Relaxed structures from a DFT study of these cases:
- B on Si's site with added H near the interface of SiO2 on Si(001) (model 2)
- B on Si's site near the interface of SiO2 on Si(001) (model 2)

They can include metastable forms and reference structures, such as a clean host or a free molecule. Learned potentials proposed many of the starting structures, and made any amorphous part.

A periodic cell (BH7O84Si166), relaxed in r2SCAN:
258
Lattice="12.1738 0 0 0 12.1738 0 0.0833 -0.0539 29.9199" pbc="T T T"
H 12.129 8.183 0.045
Si 9.068 6.939 0.182
Si 7.029 10.744 0.53
O 7.857 7.927 0.645
Si 4.12 5.251 0.656
Si 0.943 0.404 0.811
O 8.612 5.567 0.914
O 3.895 6.804 1.047
H 3.536 1.23 1.122
Si 10.069 3.003 1.085
Si 11.168 7.747 1.072
O 2.056 11.419 1.132
Si 4.922 1.76 1.215
Si 0.034 4.087 1.209
Si 10.916 11.638 1.247
Si 7.327 8.833 1.927
O 3.004 9.096 1.875
Si 6.159 0.05 2.205
Si 8.745 4.586 2.222
Si 1.147 2.329 2.292
Si 4.751 3.76 2.361
Si 12.066 6.061 2.449
Si 3.559 7.647 2.406
Si 2.527 10.559 2.444
Si 9.935 1.143 2.478
Si 11.003 9.645 2.451
Si 6.754 4.265 3.53
Si 5.604 7.991 3.502
Si 7.945 0.65 3.63
Si 9.045 9.175 3.61
Si 4.37 11.487 3.609
Si 2.975 2.997 3.674
Si 1.812 6.666 3.689
Si 10.288 5.448 3.811
Si 0.65 10.21 3.814
Si 11.664 1.802 3.871
Si 6.147 6.117 4.894
Si 3.701 1.153 4.969
Si 7.327 2.466 4.986
Si 2.41 4.83 5.044
Si 9.655 7.337 5.037
Si 4.96 9.704 5.013
Si 8.51 10.979 5.011
Si 0.07 12.093 5.121
Si 10.989 3.646 5.153
Si 1.241 8.418 5.157
Si 5.511 1.812 6.35
Si 4.31 5.465 6.307
Si 1.921 0.543 6.41
Si 9.131 3.019 6.424
Si 7.876 6.69 6.403
Si 11.521 7.87 6.422
Si 3.124 9.076 6.398
Si 6.729 10.341 6.404
Si 10.358 11.521 6.395
Si 0.639 4.256 6.48
Si 6.121 -0.01 7.74
Si 4.908 3.642 7.714
Si 3.705 7.258 7.747
Si 9.762 1.173 7.755
Si 1.281 2.379 7.759
Si 8.521 4.86 7.764
Si 12.168 6.076 7.812
Si 7.308 8.514 7.776
Si 10.961 9.708 7.774
Si 2.506 10.899 7.773
Si 7.951 0.555 9.112
Si 11.619 1.751 9.101
Si 3.096 3.013 9.111
Si 6.712 4.23 9.13
Si 10.345 5.447 9.148
Si 1.859 6.698 9.122
Si 5.492 7.898 9.14
Si 9.143 9.101 9.133
Si 0.643 10.303 9.112
Si 4.319 11.541 9.123
Si 10.985 3.577 10.435
Si 2.479 4.854 10.45
Si 3.69 1.172 10.488
Si 7.319 2.361 10.461
Si 6.132 6.082 10.488
Si 9.774 7.3 10.5
Si 1.258 8.515 10.519
Si 4.899 9.732 10.51
Si 8.556 10.921 10.507
Si 0.033 12.102 10.501
Si 9.173 2.92 11.782
Si 0.635 4.229 11.766
Si 4.301 5.465 11.827
Si 1.874 0.513 11.855
Si 5.512 1.754 11.859
Si 7.958 6.711 11.854
Si 11.592 7.914 11.884
Si 3.074 9.156 11.893
Si 6.727 10.34 11.865
Si 10.391 11.482 11.895
Si 8.599 4.79 13.044
Si 1.247 2.392 13.083
Si 12.208 6.039 13.146
Si 9.726 1.121 13.229
Si 4.936 3.623 13.156
Si 3.722 7.308 13.181
Si 7.391 8.568 13.243
Si 6.047 12.099 13.284
Si 11.018 9.702 13.359
Si 2.443 10.918 13.368
Si 3.076 2.965 14.419
Si 6.838 4.222 14.441
Si 11.63 1.768 14.45
Si 10.354 5.392 14.453
Si 1.857 6.705 14.463
Si 5.558 7.931 14.547
Si 7.869 0.525 14.626
Si 9.166 9.156 14.738
Si 0.639 10.301 14.822
Si 4.275 11.46 14.774
Si 2.611 4.864 15.678
Si 6.505 6.144 15.727
Si 11.05 3.578 15.793
Si 3.669 1.28 15.935
Si 7.405 2.466 15.885
Si 9.497 7.082 15.852
Si 12.178 0.131 16.033
Si 1.206 8.301 16.087
Si 4.843 9.51 16.154
Si 8.486 10.997 16.178
O 7.972 6.599 16.413
Si 4.578 5.382 16.895
Si 0.711 4.413 17.003
Si 5.43 2.31 17.15
Si 10.112 0.301 17.239
Si 9.389 2.629 17.185
Si 11.507 7.21 17.207
Si 1.833 0.886 17.364
Si 3.307 7.989 17.351
O 5.036 3.879 17.528
O 12.221 5.793 17.616
Si 6.645 10.156 17.57
H 2.199 11.895 18.208
O 5.765 1.311 18.418
Si 1.486 2.917 18.613
O 9.206 3.412 18.647
O 11.139 7.803 18.669
O 3.057 8.39 18.928
Si 5.875 11.939 18.947
O 10.056 10.141 19.028
O 2.898 3.455 19.309
Si 7.062 8.542 19.446
Si 10.498 11.658 19.374
O 6.093 7.199 19.527
O 8.629 8.05 19.57
Si 10.138 8.643 19.593
O 4.423 11.562 19.571
O 0.363 2.801 19.783
B 3.188 4.695 19.801
O 12.043 11.746 19.897
O 4.486 5.082 19.984
H 2.293 5.458 20.045
Si 8.907 3.256 20.234
O 6.958 11.844 20.157
O 7.911 2.017 20.458
Si 2.884 8.381 20.535
O 9.57 -0.013 20.612
Si 5.193 6.406 20.646
H 6.735 9.31 20.669
O 2.275 0.159 20.867
O 8.192 4.536 20.928
O 1.359 8.029 20.938
Si 3.598 11.386 20.943
Si 8.073 0.498 20.971
O 10.267 2.941 21.044
O 10.866 8.72 21.03
O 3.171 9.849 21.114
Si 0.706 -0.022 21.234
Si 11.85 2.75 21.238
O 3.994 7.37 21.174
Si 12.121 7.965 21.727
O 11.687 6.411 21.774
O 0.076 1.321 21.877
O 6.149 5.878 21.851
O 0.172 3.901 22.239
O 4.538 11.753 22.2
Si 7.268 4.766 22.253
O 0.645 10.979 22.317
H 7.869 0.358 22.415
O 6.585 3.36 22.716
Si 11.982 5.316 22.911
O 12.23 8.642 23.206
O 8.164 5.247 23.526
Si 12.191 10.22 23.581
O 1.095 5.829 23.721
Si 4.567 0.015 23.75
O 4.916 1.585 23.759
O 10.687 10.784 23.787
O 10.747 5.281 23.932
Si 6.084 2.635 24.081
O 3.11 11.9 24.395
Si 9.354 4.805 24.549
O 5.682 11.404 24.601
O 9.465 3.192 24.683
O 8.181 10.653 24.758
O 7.278 1.838 24.85
O 5.578 6.373 24.947
O 6.292 8.892 24.942
O 0.932 10.495 24.896
O 5.474 3.773 25.038
O 3.207 5.23 24.976
Si 9.697 11.116 25.022
O 9.632 0.557 25.227
Si 1.624 5.422 25.175
Si 6.7 10.404 25.333
Si 8.793 1.93 25.433
Si 4.713 5.111 25.474
Si 2.366 10.981 25.489
O 0.944 3.995 25.592
Si 6.02 7.617 25.877
O 3.292 9.714 25.883
O 9.158 5.488 26.01
O 1.277 6.633 26.196
O 10.283 10.195 26.215
O 2.908 2.486 26.481
Si 1.373 2.923 26.739
O 7.354 7.268 26.72
O 0.444 1.571 26.813
O 4.832 7.914 26.932
O 2.148 11.777 26.877
O 8.769 2.256 27.014
O 6.649 10.549 26.964
H 3.611 2.605 27.129
O 4.696 5.152 27.092
Si 8.254 6.032 27.24
Si 3.711 9.008 27.289
O 12.002 8.509 27.482
Si 1.078 7.44 27.587
Si 11.115 9.884 27.555
Si 0.894 0.243 27.663
O 7.28 4.815 27.709
O 11.998 11.219 27.833
O 2.405 8.312 27.939
O 5.418 2.912 28.056
O 1.176 3.699 28.127
Si 5.75 4.506 28.119
O 5.498 0.298 28.262
O 4.403 10.065 28.317
Si 5.823 10.871 28.35
O 9.274 0.16 28.484
Si 8.874 1.731 28.524
O 9.138 6.573 28.493
O 0.909 6.279 28.725
O 9.997 9.793 28.749
Si 5.859 1.681 29.031
O 1.27 0.745 29.16
O 7.453 1.836 29.282
Si 1.315 4.79 29.289
O 9.881 2.647 29.394
O 5.49 5.12 29.583
Si 9.388 11.101 29.573
O 2.881 4.736 29.756

A periodic cell (BH7O84Si166, charge -2), relaxed in r2SCAN:
258
Lattice="12.1738 0 0 0 12.1738 0 0.0833 -0.0539 29.9199" pbc="T T T"
H 12.106 8.182 0.041
Si 9.06 6.941 0.195
Si 7.02 10.751 0.541
O 7.853 7.941 0.638
Si 4.105 5.25 0.663
Si 0.933 0.413 0.817
O 8.585 5.569 0.91
O 3.866 6.803 1.046
H 3.518 1.245 1.093
Si 10.062 3.014 1.091
Si 11.157 7.751 1.083
O 2.045 11.423 1.129
Si 4.906 1.763 1.217
Si 0.022 4.096 1.219
Si 10.909 11.644 1.251
Si 7.322 8.839 1.934
O 2.993 9.103 1.863
Si 6.144 0.056 2.214
Si 8.737 4.596 2.229
Si 1.14 2.335 2.296
Si 4.739 3.762 2.367
Si 3.547 7.655 2.409
Si 2.515 10.563 2.446
Si 9.922 1.153 2.475
Si 12.059 6.07 2.458
Si 10.992 9.656 2.454
Si 6.745 4.27 3.533
Si 5.594 7.999 3.5
Si 7.934 0.655 3.634
Si 9.034 9.185 3.612
Si 4.351 11.495 3.614
Si 2.964 3.001 3.682
Si 1.806 6.676 3.7
Si 10.275 5.463 3.813
Si 0.641 10.217 3.82
Si 11.65 1.812 3.873
Si 6.135 6.125 4.894
Si 3.688 1.161 4.975
Si 7.317 2.474 4.989
Si 9.653 7.349 5.048
Si 4.948 9.71 5.012
Si 8.501 10.986 5.017
Si 2.404 4.838 5.05
Si 0.06 12.101 5.127
Si 10.975 3.659 5.157
Si 1.231 8.429 5.167
Si 4.303 5.476 6.313
Si 1.909 0.551 6.419
Si 5.5 1.82 6.355
Si 9.122 3.029 6.43
Si 7.87 6.698 6.403
Si 11.517 7.877 6.441
Si 3.116 9.085 6.403
Si 6.716 10.348 6.406
Si 10.349 11.527 6.406
Si 0.628 4.265 6.485
Si 6.112 0 7.743
Si 4.903 3.653 7.724
Si 9.755 1.185 7.759
Si 1.273 2.39 7.767
Si 8.519 4.874 7.764
Si 12.168 6.085 7.825
Si 3.699 7.267 7.757
Si 7.299 8.524 7.774
Si 10.957 9.719 7.786
Si 2.498 10.907 7.782
Si 7.94 0.564 9.111
Si 11.609 1.762 9.112
Si 3.09 3.023 9.122
Si 6.71 4.245 9.133
Si 1.859 6.704 9.14
Si 5.488 7.905 9.147
Si 9.132 9.109 9.133
Si 0.639 10.309 9.125
Si 4.312 11.548 9.131
Si 10.339 5.459 9.155
Si 10.98 3.591 10.45
Si 3.686 1.182 10.493
Si 7.314 2.377 10.459
Si 2.482 4.862 10.469
Si 6.126 6.09 10.499
Si 9.765 7.312 10.509
Si 1.255 8.522 10.534
Si 4.894 9.737 10.516
Si 8.544 10.934 10.502
Si 0.032 12.112 10.51
Si 9.164 2.932 11.791
Si 0.63 4.241 11.784
Si 4.301 5.472 11.849
Si 1.873 0.524 11.868
Si 5.514 1.773 11.854
Si 7.953 6.72 11.87
Si 11.582 7.919 11.892
Si 3.075 9.152 11.903
Si 6.727 10.344 11.866
Si 10.381 11.482 11.88
Si 1.258 2.408 13.104
Si 8.588 4.796 13.066
Si 9.731 1.121 13.217
Si 4.942 3.629 13.176
Si 12.204 6.054 13.163
Si 3.721 7.313 13.209
Si 7.374 8.573 13.259
Si 6.05 12.113 13.268
Si 11.006 9.715 13.35
Si 2.449 10.922 13.373
Si 3.079 2.998 14.45
Si 11.627 1.778 14.452
Si 6.829 4.239 14.471
Si 10.346 5.399 14.464
Si 1.859 6.705 14.488
Si 7.883 0.512 14.609
Si 5.55 7.922 14.58
Si 9.168 9.141 14.736
Si 0.626 10.301 14.81
Si 4.295 11.471 14.768
Si 2.666 4.904 15.73
Si 11.055 3.587 15.806
Si 6.449 6.138 15.789
Si 3.682 1.279 15.927
Si 7.418 2.445 15.865
Si 9.471 7.072 15.875
Si 12.183 0.132 16.022
Si 1.197 8.331 16.079
Si 4.808 9.537 16.141
Si 8.487 10.983 16.169
O 7.952 6.595 16.446
Si 0.73 4.438 16.991
Si 4.571 5.385 17.05
Si 5.463 2.265 17.14
Si 10.113 0.295 17.223
Si 9.388 2.618 17.176
Si 11.502 7.226 17.186
Si 1.841 0.896 17.35
Si 3.307 7.975 17.313
O 5.107 3.812 17.549
Si 6.641 10.122 17.544
O 12.219 5.811 17.608
H 2.198 11.922 18.221
O 5.805 1.254 18.405
Si 1.495 2.934 18.596
O 9.187 3.382 18.655
O 11.149 7.824 18.66
O 3.058 8.409 18.906
Si 5.904 11.891 18.938
O 10.033 10.147 19.052
O 2.898 3.432 19.342
Si 7.058 8.507 19.424
Si 10.502 11.663 19.358
O 6.114 7.15 19.544
O 8.633 8.035 19.576
Si 10.136 8.64 19.585
O 4.451 11.532 19.582
B 3.255 4.712 19.672
H 2.419 5.575 19.651
O 0.361 2.805 19.77
O 12.05 11.731 19.89
O 4.52 4.988 20.129
Si 8.902 3.243 20.24
O 6.985 11.815 20.16
O 7.902 2.013 20.506
Si 2.894 8.366 20.502
O 9.595 0.013 20.609
H 6.718 9.281 20.643
Si 5.205 6.373 20.663
O 2.289 0.138 20.866
O 8.197 4.531 20.939
O 1.367 8.015 20.928
Si 3.609 11.358 20.937
Si 8.086 0.482 20.972
O 10.269 2.943 21.049
O 10.867 8.709 21.027
O 3.176 9.825 21.124
Si 0.715 -0.027 21.217
Si 11.855 2.748 21.22
O 3.997 7.35 21.152
Si 12.129 7.958 21.711
O 11.69 6.405 21.78
O 0.091 1.32 21.862
O 6.178 5.907 21.892
O 0.175 3.892 22.238
O 4.537 11.735 22.207
Si 7.279 4.775 22.263
O 0.644 10.985 22.316
H 7.89 0.317 22.417
O 6.591 3.372 22.734
Si 11.99 5.307 22.908
O 0.065 8.638 23.194
O 8.184 5.244 23.539
Si 12.195 10.214 23.57
Si 4.568 0.011 23.748
O 1.105 5.819 23.719
O 4.925 1.579 23.759
O 10.689 10.774 23.789
O 10.767 5.273 23.949
Si 6.088 2.635 24.085
O 3.112 11.908 24.403
Si 9.369 4.799 24.559
O 5.679 11.4 24.608
O 9.478 3.185 24.693
O 8.18 10.652 24.758
O 7.282 1.84 24.857
O 6.298 8.888 24.944
O 0.934 10.49 24.89
O 3.211 5.237 24.988
O 5.585 6.368 24.953
Si 9.699 11.11 25.02
O 5.467 3.763 25.05
O 9.635 0.551 25.228
Si 1.627 5.421 25.177
Si 6.7 10.402 25.337
Si 8.797 1.925 25.438
Si 4.717 5.108 25.482
Si 2.364 10.98 25.486
O 0.955 3.99 25.595
Si 6.026 7.614 25.88
O 3.294 9.713 25.876
O 9.167 5.479 26.023
O 1.269 6.634 26.195
O 10.278 10.188 26.215
O 2.909 2.489 26.523
O 7.361 7.263 26.72
O 0.448 1.569 26.808
Si 1.37 2.926 26.755
O 4.836 7.918 26.931
O 2.143 11.769 26.877
O 8.774 2.252 27.017
O 6.65 10.546 26.966
O 4.7 5.157 27.099
H 3.612 2.635 27.166
Si 8.259 6.029 27.25
Si 3.713 9.013 27.285
O 12.001 8.514 27.481
Si 1.076 7.442 27.588
Si 11.108 9.886 27.56
Si 0.892 0.242 27.665
O 7.279 4.816 27.718
O 11.991 11.222 27.824
O 2.406 8.314 27.929
O 5.412 2.918 28.064
O 1.14 3.708 28.132
Si 5.748 4.511 28.133
O 5.503 0.305 28.252
O 4.402 10.073 28.308
Si 5.827 10.877 28.357
O 9.264 0.16 28.487
Si 8.873 1.732 28.532
O 9.14 6.575 28.499
O 0.909 6.284 28.725
O 9.99 9.798 28.75
Si 5.854 1.684 29.04
O 1.266 0.746 29.158
O 7.449 1.849 29.28
Si 1.304 4.793 29.3
O 9.882 2.651 29.392
O 5.483 5.131 29.59
Si 9.38 11.104 29.586
O 2.88 4.733 29.734

A periodic cell (BH7O84Si166), relaxed in r2SCAN:
258
Lattice="12.1738 0 0 0 12.1738 0 0.0833 -0.0539 29.9199" pbc="T T T"
H 12.121 8.183 0.054
Si 9.063 6.95 0.196
Si 7.024 10.754 0.541
Si 4.104 5.25 0.666
O 7.849 7.936 0.653
Si 0.935 0.41 0.82
O 8.602 5.576 0.92
H 3.535 1.234 1.103
Si 10.063 3.009 1.091
O 3.858 6.8 1.054
Si 11.16 7.753 1.085
O 2.044 11.422 1.143
Si 4.918 1.766 1.215
Si 0.025 4.096 1.222
Si 10.906 11.645 1.25
Si 7.315 8.841 1.934
O 2.986 9.098 1.885
Si 6.147 0.056 2.213
Si 8.732 4.59 2.224
Si 1.134 2.332 2.301
Si 4.735 3.76 2.37
Si 3.538 7.647 2.414
Si 9.921 1.148 2.481
Si 12.051 6.067 2.462
Si 10.99 9.654 2.458
Si 2.512 10.562 2.453
Si 6.74 4.266 3.532
Si 5.589 7.992 3.502
Si 7.931 0.655 3.637
Si 9.032 9.181 3.616
Si 4.354 11.491 3.614
Si 2.958 2.998 3.681
Si 1.795 6.668 3.702
Si 10.271 5.45 3.818
Si 0.634 10.214 3.824
Si 11.647 1.804 3.877
Si 6.13 6.117 4.895
Si 3.68 1.155 4.977
Si 7.309 2.47 4.991
Si 9.637 7.34 5.041
Si 4.941 9.704 5.013
Si 8.493 10.983 5.017
Si 2.39 4.83 5.051
Si 0.05 12.095 5.129
Si 10.969 3.646 5.159
Si 1.221 8.42 5.165
Si 4.292 5.465 6.307
Si 1.898 0.547 6.418
Si 5.49 1.816 6.352
Si 9.112 3.019 6.43
Si 7.858 6.689 6.404
Si 11.501 7.87 6.429
Si 3.106 9.077 6.399
Si 6.708 10.342 6.405
Si 10.339 11.523 6.404
Si 0.616 4.257 6.487
Si 6.099 -0.007 7.738
Si 4.884 3.645 7.718
Si 3.682 7.255 7.745
Si 9.742 1.175 7.765
Si 1.254 2.382 7.77
Si 8.502 4.859 7.768
Si 12.141 6.074 7.82
Si 7.282 8.512 7.772
Si 10.939 9.706 7.78
Si 2.487 10.899 7.773
Si 7.925 0.554 9.113
Si 11.592 1.759 9.119
Si 3.072 3.018 9.116
Si 6.69 4.232 9.129
Si 1.836 6.694 9.121
Si 5.468 7.894 9.136
Si 9.115 9.094 9.129
Si 0.626 10.303 9.11
Si 4.299 11.544 9.12
Si 10.32 5.443 9.162
Si 3.672 1.175 10.485
Si 7.301 2.367 10.458
Si 10.96 3.581 10.468
Si 2.448 4.855 10.459
Si 6.101 6.079 10.488
Si 9.73 7.295 10.506
Si 1.232 8.509 10.512
Si 4.874 9.729 10.498
Si 8.522 10.911 10.498
Si 12.193 12.101 10.5
Si 5.497 1.757 11.849
Si 9.133 2.932 11.806
Si 0.617 4.232 11.801
Si 4.273 5.461 11.828
Si 1.859 0.523 11.857
Si 7.912 6.707 11.87
Si 11.557 7.909 11.865
Si 3.053 9.152 11.876
Si 6.698 10.317 11.861
Si 10.361 11.473 11.865
Si 1.251 2.391 13.118
Si 8.529 4.794 13.084
Si 9.715 1.105 13.207
Si 4.914 3.616 13.153
Si 12.156 6.055 13.16
Si 3.697 7.31 13.171
Si 7.332 8.554 13.272
Si 10.969 9.695 13.319
Si 2.428 10.912 13.348
Si 6.043 12.096 13.253
Si 11.604 1.766 14.442
Si 1.827 6.734 14.439
Si 3.096 2.961 14.459
Si 6.757 4.226 14.491
Si 10.295 5.4 14.469
Si 7.875 0.48 14.594
Si 5.502 7.897 14.591
Si 9.143 9.127 14.724
Si 4.277 11.471 14.732
Si 0.579 10.333 14.757
Si 2.571 4.891 15.638
Si 7.396 2.414 15.83
Si 10.986 3.567 15.774
Si 6.385 6.103 15.849
Si 9.421 7.067 15.89
Si 12.15 0.126 16.016
Si 3.683 1.232 15.961
Si 1.116 8.373 16.009
Si 4.852 9.581 16.138
Si 8.5 10.957 16.164
O 7.899 6.58 16.453
Si 0.652 4.423 16.926
Si 4.349 5.61 17.069
Si 10.102 0.269 17.248
Si 5.6 1.892 17.21
Si 9.341 2.586 17.157
Si 11.491 7.236 17.161
Si 1.808 0.863 17.346
Si 3.089 8.492 17.409
Si 6.763 9.92 17.542
O 12.187 5.809 17.556
O 3.684 6.992 17.668
O 6.16 0.754 18.213
O 5.266 3.158 18.19
H 2.182 11.895 18.22
B 4.195 3.997 18.277
Si 1.553 2.978 18.497
O 9.073 3.368 18.6
O 11.34 7.929 18.617
O 3.051 3.548 18.878
O 2.843 8.963 18.96
Si 6.08 11.552 19.048
O 10.021 10.133 19.085
Si 7.266 8.344 19.32
O 6.297 7.023 19.386
Si 10.545 11.636 19.389
O 8.833 7.875 19.481
Si 10.266 8.626 19.574
O 4.582 11.402 19.661
O 12.117 11.699 19.839
O 0.696 3.001 19.873
H 4.776 5.111 19.991
Si 8.934 3.183 20.206
O 7.127 11.64 20.288
O 7.974 1.926 20.516
Si 5.33 6.357 20.525
Si 2.932 8.48 20.516
H 6.927 9.118 20.539
O 9.706 -0.016 20.679
O 2.365 0.05 20.822
O 10.404 2.888 20.802
O 4.075 7.355 20.825
Si 8.186 0.414 21.048
O 8.265 4.454 20.966
O 1.462 8.006 20.989
O 10.975 8.71 21.016
Si 3.711 11.326 21.02
Si 11.963 2.776 21.182
Si 0.785 12.115 21.174
O 3.327 9.797 21.36
Si 12.208 7.952 21.746
O 0.189 1.323 21.762
O 6.241 5.922 21.82
O 11.754 6.402 21.782
O 4.616 11.843 22.246
O 0.081 3.863 22.324
Si 7.311 4.767 22.255
O 0.66 10.982 22.295
H 7.999 0.314 22.497
O 6.565 3.394 22.722
Si 11.992 5.318 22.944
O 0.107 8.646 23.218
O 8.193 5.241 23.54
Si 12.217 10.231 23.57
O 1.129 5.804 23.732
Si 4.601 0.064 23.806
O 4.927 1.637 23.849
O 10.706 10.779 23.779
O 10.764 5.367 23.976
Si 6.117 2.676 24.109
O 3.135 11.921 24.412
Si 9.384 4.828 24.573
O 9.537 3.215 24.693
O 5.709 11.449 24.662
O 7.337 1.876 24.83
O 8.204 10.679 24.783
O 5.57 6.415 24.95
O 0.949 10.528 24.886
O 3.232 5.205 24.997
O 6.312 8.923 24.96
Si 9.73 11.129 25.021
O 5.55 3.819 25.087
O 9.678 0.574 25.216
Si 1.65 5.408 25.192
Si 8.847 1.95 25.427
Si 6.727 10.43 25.366
Si 4.74 5.138 25.496
Si 2.38 10.997 25.494
O 0.96 3.987 25.608
Si 6.031 7.645 25.889
O 3.297 9.722 25.885
O 9.16 5.489 26.036
O 1.302 6.626 26.207
O 10.316 10.21 26.214
O 2.909 2.478 26.545
O 7.361 7.275 26.727
O 0.446 1.565 26.821
Si 1.371 2.92 26.766
O 2.157 11.778 26.889
O 8.802 2.265 27.01
O 4.849 7.943 26.95
O 6.677 10.554 26.998
O 4.716 5.193 27.114
H 3.615 2.65 27.178
Si 8.259 6.044 27.26
Si 3.716 9.027 27.297
O 12.012 8.508 27.486
Si 1.092 7.442 27.594
Si 11.129 9.886 27.563
Si 0.903 0.242 27.676
O 7.291 4.83 27.747
O 2.415 8.321 27.945
O 12.014 11.214 27.858
O 5.414 2.935 28.069
O 1.136 3.702 28.145
Si 5.757 4.528 28.143
O 5.506 0.315 28.263
O 4.401 10.091 28.322
Si 5.826 10.888 28.366
O 9.272 0.165 28.483
Si 8.883 1.739 28.521
O 9.145 6.593 28.507
O 0.919 6.288 28.737
O 9.997 9.797 28.746
Si 5.864 1.699 29.033
O 1.274 0.754 29.172
O 7.459 1.857 29.27
Si 1.308 4.794 29.3
O 9.89 2.648 29.399
O 5.488 5.133 29.609
Si 9.386 11.104 29.571
O 2.88 4.721 29.75
